Calculated properties

According to HSE12s, Ga3In2N4Sb (Imm2) has a DOS within ~0.2 eV of E$_F$ of 0.090 states/eV per atom.